Simulation summary

With transition-state theory on optB88-vdW//r²SCAN+rVV10 (no better than guessing on published processes), we obtain for the initial uptake of bis(ethylcyclopentadienyl)ruthenium after the inhibitor 3-hexyne (100 Pa; a full layer wherever it stays) on bare W(110) surface versus a methylated amorphous SiO2 surface used to model SiOCH, with 2.8 Si-CH3 and 1.4 OH per nm² (10 Pa precursor partial pressure) (remark: r2SCAN+rVV10 missed its lab check on sticking probabilities; first steps on ideal surfaces, not a film's selectivity; one patch of a glass that a learned potential made; the limits are for a further step that takes 1 s or no time; the slab may have a lower form; this approach missed its lab check on selectivity; uptake on SiOCH may be too high; uptake on W(110) is rough) a lower bound on log10(r_uptake on W(110) / r_uptake on SiOCH) at 150 °C of -3.4 and a log10(uptake rate on W(110) / uptake rate on SiOCH) at 150 °C, upper limit of 0.3.